With PBEsol, we obtain for interstitial Ta in zinc-blende BP (space group F-43m) (charge +1) (remark: from a small supercell, whose images affect the defect strongly) a Ta–P distance (4th to 6th nearest P atoms) of 2.50 angstrom and a radial spring constant between tantalum and the 4th to 6th closest phosphorus atoms of 9.4 eV/Å².